Calculated properties

When NaRh(SO4)2 [C2/m, no. 12] is calculated with r²SCAN+rVV10, the bulk modulus B is 55 GPa.

When o-SiP2 [Pbam, no. 55] is calculated with r²SCAN+rVV10, the bulk modulus B is 26 GPa. In the lab, SiP2 (phase not stated) shows a bulk modulus of 128.4 GPa (298 K).